Calculated properties

[optB86b-vdW] Nb2CuC in P63/mmc, neutral Cu vacancy, 32-atom cell: density of electronic states g(E) within roughly 0.4 eV on either side of the Fermi level = 0.681 states/eV per atom